Calculated properties

ordered NiGe$_{0.5}$Si$_{0.5}$, slab model of the (001) surface, ~12 Å thick, indexed on the ordered crystal's axes by WC => D(E) averaged from about 0.2 eV below to about 0.2 eV above E$_F$ 0.451 states/eV per atom
Al2 As1 In2 Sb3 in Amm2 by PBE (remark: doubtful: it includes the strain energy of another functional's geometry) => ΔE$_f$ -0.16 eV/atom